With r²SCANh, we obtain for Rb4La4Ta6ReSbO28 [P1] an E_form of -2.97 eV per atom.
With PBEsol, we obtain for TaV₂Ge₂C₂ [No. 164] an E_form of -0.47 eV per atom.
With r²SCAN, we obtain for Mg3AsN [Imma] an E_form of -0.90 eV per atom.
With r²SCAN, we obtain for Pd₈As [No. 65] an E_form of -0.17 eV per atom.
Calculations on ScHf₅N₄ [No. 12] with r²SCAN yield an E_form of -1.59 eV per atom.
Calculations on Rh₆Sn₅B₂ [No. 189] with r²SCAN yield an E_form of -0.47 eV per atom.
With r²SCAN, we obtain for nickel(II) sulfide [No. 84] an E_form of -0.43 eV per atom. Experimentally, NiS (millerite, R3m) has a formation enthalpy of -82 kJ/mol, or -0.425 eV/atom (298.15 K).
Calculations on Hf₁₁Ti₃₅VSi [No. 6] with r²SCAN yield an E_form of 0.01 eV per atom.
Calculations on Li2Ca2SiTe [Pmc21] with r²SCAN yield an E_form of -0.89 eV per atom.
Calculations on Zn₂GeSe₄ [No. 82] with r²SCAN+rVV10 yield an E_form of -0.60 eV per atom.
With r²SCAN, we obtain for Ag₄Mg₈Al₃CrTe₁₆ [No. 115] an E_form of -0.69 eV per atom.
With r²SCAN+rVV10, we obtain for Tb2CdTe4 [Fd-3m] an E_form of -1.33 eV per atom.
With r²SCAN, we obtain for In₅Se [No. 12] an E_form of -0.17 eV per atom.
Calculations on CoFeSi₂O₆ [No. 14] with r²SCAN+U yield an E_form of -2.43 eV per atom.
With HSE06, we obtain for CdZn3O4 [P3m1] an E_form of -1.37 eV per atom.
Calculations on Nd₄O₅Te [No. 164] with HSE06 yield an E_form of -3.18 eV per atom.
With r²SCAN0, we obtain for Ba₃₅ZnO₃₆ [No. 1] an E_form of -2.69 eV per atom.
Calculations on cesium ditungstate [No. 2] with r²SCAN+U+rVV10 yield an E_form of -2.31 eV per atom.
Calculations on HoCo₂P₂ [No. 139] with r²SCAN yield an E_form of -1.05 eV per atom.
With r²SCAN, we obtain for Mg₄NiO₅ [No. 43] an E_form of -2.54 eV per atom.
With r²SCAN+rVV10, we obtain for Li₂CdSiSe₄ [No. 31] an E_form of -0.95 eV per atom.
With r²SCAN, we obtain for BiSb₃O₆ [No. 62] an E_form of -1.37 eV per atom.
With r²SCAN, we obtain for Zr15Ni16Sn14Sb2 [I-42m] an E_form of -0.69 eV per atom.
Calculations on BaSr₂BiI₂Br [No. 123] with r²SCAN yield an E_form of -1.79 eV per atom.